| Compound | Symmetry | System | Theory | Remark | ⁸⁹Y hyperfine A-tensor eigenvalue of smallest magnitude [MHz] | Intermediate-magnitude principal component of A(⁸⁹Y) [MHz] | Largest-magnitude principal component of A(⁸⁹Y) [MHz] |
|---|---|---|---|---|---|---|---|
| beta-Si3N4 | P63/m | Y on Si's site, charge +1, spin 1, about Cs symmetry, nucleus: Y with 7 N at 2.20 to 2.91 Å, part of the defect, 4.05 Å from the atom with the most spin | HSE06 | the isotropic part lacks core polarization | 0.09 | 0.31 | 0.34 |
| cubic Y2O3 | Ia-3 | vacancy of O next to a vacancy of O, charge -1, spin 1/2, about C2 symmetry, nucleus: Y with 4 O at 2.31 to 2.34 Å, with the most spin | HSE06 | hardly checked against measurements for such a metal; the orbital term is left out, and may be large; the isotropic part lacks core polarization | -15.1 | -18.6 | -29.6 |
| m-hafnia | - | Y_Hf, charge 0, spin 1/2, about C1 symmetry, nucleus: Y with 7 O at 2.16 to 2.37 Å, part of the defect, 2.37 Å from the atom with the most spin | HSE06 | a lower, rearranged state exists; the isotropic part lacks core polarization | 2.56 | 2.83 | 3.10 |